gaseous Fe(PF3)5 | PBE0-D3(BJ) | min. d(Fe-P) (central atom–ligand) 2.064 Å | longest iron-phosphorus distance from centre to ligand 2.086 Å | IAO charge on the central Fe -0.21 e | Q_Bader of the central Fe -0.02 e